DFT results

DFT (PBEsol) run on LiHfZr2 (space group Pmm2, No. 25), 4.5 GPa finished: first-shell Hf bond distance (max.) = 3.139 angstrom, ΔV/V = -5.526 %
DFT (PBEsol) run on Ti2TaHfSi4 (space group Pmmm), +2% biaxial strain in the (001) plane finished: first-shell Hf bond distance (max.) = 2.939 angstrom, out-of-plane strain normal to (001) = -1.973 %
DFT (PBE) run on ordered Hf0.5Zr0.5GeO4 (space group C2/m, No. 12), +1.5% uniaxial deformation along [010] finished: first-shell Hf bond distance (max.) = 2.110 angstrom, average strain perpendicular to the loading direction = -0.479 %
DFT (r2SCAN) run on HfTaC2 (space group Cm, No. 8), biaxially strained by -3% in the (001) plane finished: first-shell Hf bond distance (max.) = 2.309 angstrom, out-of-plane strain normal to (001) = 1.560 %
DFT (PBE) run on ordered Hf0.5Zr0.5O2 (space group P21, No. 4), biaxially strained by -1.6% in the (100) plane finished: first-shell Hf bond distance (max.) = 2.239 angstrom, out-of-plane strain normal to (100) = 1.178 %
DFT (PBE) run on ScHf2Nb (space group Pmm2, No. 25), biaxially strained by -0.75% in the (001) plane finished: first-shell Hf bond distance (max.) = 3.297 angstrom, out-of-plane strain normal to (001) = 0.749 %
DFT (PBE) run on Li2HfMoO6 (space group C2), -2.4% biaxial strain in the (010) plane finished: first-shell Hf bond distance (max.) = 2.125 angstrom, out-of-plane strain normal to (010) = 0.937 %
DFT (PBEsol) run on ordered Hf0.5Ti0.5N (space group C2, No. 5), biaxially strained by -1.2% in the (001) plane finished: first-shell Hf bond distance (max.) = 2.216 angstrom, out-of-plane strain normal to (001) = 0.976 %
DFT (PBE) run on HfSnO4 (space group Cmmm, No. 65), -0.5% uniaxial deformation along [001] finished: first-shell Hf bond distance (max.) = 2.104 angstrom, average strain perpendicular to the loading direction = 0.166 %
PBE+D3(BJ) run on ordered Hf0.5Zr0.5SeTe (space group Pm, No. 6), -2.4% uniaxial deformation along [001] finished: first-shell Hf bond distance (max.) = 2.887 angstrom, average strain perpendicular to the loading direction = 0.443 %
PBE+D3(BJ) run on ordered Hf0.75Zr0.25S1.5Se0.5 (space group Cm, No. 8), biaxially strained by +1.2% in the (100) plane finished: first-shell Hf bond distance (max.) = 2.665 angstrom, out-of-plane strain normal to (100) = -0.462 %
DFT (PBEsol) run on HfZr2NbO8 (space group Pmm2), -3% uniaxial strain along [100] finished: first-shell Hf bond distance (max.) = 2.070 angstrom, average strain perpendicular to the loading direction = 1.061 %
DFT (PBE) run on HfTa3Si4 (space group Pmm2) finished: first-shell Hf bond distance (max.) = 2.994 angstrom
DFT (r2SCAN) run on ordered Hf0.5Zr0.5TaO4 (space group Pm, No. 6), -1.5% uniaxial deformation along [100] finished: first-shell Hf bond distance (max.) = 2.213 angstrom, average strain perpendicular to the loading direction = 0.534 %
DFT (PBE) run on HfCrN (space group Cmmm) finished: first-shell Hf bond distance (max.) = 2.224 angstrom
DFT (PBE) run on SnHfSiO6 (space group P2), +1% biaxial strain in the (001) plane finished: first-shell Hf bond distance (max.) = 1.943 angstrom, out-of-plane strain normal to (001) = -1.172 %
DFT (PBE) run on Hf3Zr4Sn (space group Pmm2) finished: first-shell Hf bond distance (max.) = 3.251 angstrom
DFT (PBE) run on ordered Hf0.25Ti0.75O2 (space group Cmmm, No. 65), biaxially strained by +3% in the (010) plane finished: first-shell Hf bond distance (max.) = 2.119 angstrom, out-of-plane strain normal to (010) = -0.934 %
DFT (PBE) run on ZrSnHf2Si4O16 (space group Immm, No. 71) finished: first-shell Hf bond distance (max.) = 2.116 angstrom
r2SCAN+D3(BJ) run on Hf3NbS8 (space group P2/m), +1.5% uniaxial strain along [010] finished: first-shell Hf bond distance (max.) = 2.542 angstrom, average strain perpendicular to the loading direction = -0.268 %
DFT (r2SCAN) run on CaPbHf2O6 (space group Amm2, No. 38), 5 GPa finished: first-shell Hf bond distance (max.) = 2.135 angstrom, ΔV/V = -3.290 %
DFT (r2SCAN) run on ordered Hf0.375Ti0.625Si (space group Pmm2, No. 25), 20 GPa finished: first-shell Hf bond distance (max.) = 2.765 angstrom, ΔV/V = -13.19 %
DFT-LDA run on Hf5Nb3 (space group Pm, No. 6), 15 GPa finished: first-shell Hf bond distance (max.) = 3.056 angstrom, ΔV/V = -9.057 %
DFT (r2SCAN) run on KBiHf2O6 (space group Pmm2), -3% uniaxial strain along [010] finished: first-shell Hf bond distance (max.) = 2.226 angstrom, average strain perpendicular to the loading direction = 0.906 %